tetragonal AgAl6Ba [No. 123]; PBEsol; electronic density of states near the Fermi level (within about 0.2 eV) 0.290 states/eV per atom
cubic C6Cs2N6NaRu [No. 225]; r2SCAN; volume per atom 21.7 Å³ per atom
trigonal O8SrTiV2 [No. 164], biaxial ε∥ = +2.4%, (11-20) plane; HSE06; relative change in the (11-20) interplanar spacing -1.710 %
tetragonal Bi4CsK2RbSr4 [No. 107], biaxial ε∥ = +0.8%, (001) plane; GLLB-SC; CBM effective mass 0.21 m₀
rhombohedral LaSeTeTl [No. 160]; BLYP (remark: doubtful); CBM effective mass 1.19 m₀
RbKHfCl6 [I-4]; r2SCAN; compression modulus 13 GPa
monoclinic HfMg2O4 [No. 12]; r2SCAN; ρ 5.468 g/cc; mean nearest-neighbour (NN) spacing 1.975 angstrom; lattice parameter a 10.95 angstrom; b lattice parameter 3.290 angstrom; cell length c 5.117 angstrom; cell angle beta (conventional cell) 106.4 deg
orthorhombic Co5Cu [No. 65]; PET-OMat-S (machine-learned potential); modulus of rigidity (Hill average) 83.26 GPa; modulus of elasticity (Hill average) 216.4 GPa; Poisson's ratio (Hill) 0.300; polycrystalline longitudinal sound velocity 5.687 km/s; vt (polycrystal) 3.041 km/s; elastic Debye temperature θD 454.6 K
Ca4SbAsBr2 [I-4m2]; LDA; heat of formation -1.73 eV/atom
triclinic AlIn2Se3 [No. 1]; HSE06+D3; longest Al bond length in the first coordination shell 2.694 angstrom
cubic BaCaInO6Ru [No. 216]; r2SCAN (remark: not the ground state; doubtful); hole effective mass (harmonic mean over directions) 1.931 m₀
tetragonal Cu2In [No. 139]; AM05; heat of formation 0.05 eV/atom [lab value: Cu2In (η, P63/mmc): formation enthalpy = -24 kJ/mol]
cubic BaHgKSb [No. 216]; r2SCAN; volume per atom 35.9 Å³ per atom
orthorhombic Al3InSb4 [No. 69]; HSE06; electronic density of states near the Fermi level (within about 0.2 eV) 0.420 states/eV per atom
layered perovskite MoO4Sr2, -1% [001] uniaxial strain; r2SCAN; electronic density of states near the Fermi level (within about 0.2 eV) 0.359 states/eV per atom; strain energy 1.059 meV per atom; axial stress under uniaxial loading (tensile positive) -2.119 GPa
tetragonal Au4MnNb5 [No. 123]; PBEsol (remark: without LO-TO splitting); maximum zone-center phonon frequency (no LO-TO splitting) 218 cm-1